LiAgMoO4 in I-4, No. 82
functional: DFT (r2SCAN)
enthalpy of formation: -1.78 eV per atom